DFT results

Crystal & Symmetry & Case & Method & Remark & Result \\
\hline
Pb2ZrGeO6 & Pmm2 & - & PBE+D3(BJ) & - & harmonic mean of the directional hole effective masses 0.531 m0 \\
SrFe2ZrO6 & Imm2 & +0.5% biaxial strain in the (001) plane & MACE-MPA-0 (machine-learned potential) & - & E$_{strained}$ − E$_{unstrained}$ 0.413 meV/atom; mean in-plane stress (negative in compression) 1.101 GPa \\
HfZr2TiS8 & P-4m2 & - & MACE-MPA-0 (machine-learned potential) & - & mean atomic volume 20.1 Å³ per atom \\
Na$_2$Rb$_3$Br$_5$ & I4/mmm, no. 139 & - & r2SCAN & - & mean atomic volume 36.3 Å³ per atom \\
SnCe$_2$O$_6$ & P$\bar{3}$m1, no. 164 & - & MACE-MPA-0+D3(BJ) (machine-learned potential) & - & bulk elastic modulus 184 GPa \\
CaTiO3 & Imma & - & PBE & doubtful & harmonic mean of the directional hole effective masses 1.974 m0 \\
Sn$_2$GeSi & Pmm2, no. 25 & -1% uniaxial strain along [001] & PBE & - & longest Ge bond length in the first coordination shell 2.673 Å; average transverse strain 0.302 % \\
Zn$_2$SnMgO$_4$ & P$\bar{4}$2m, no. 111 & - & PBE & doubtful & electron effective mass 0.42 m0 \\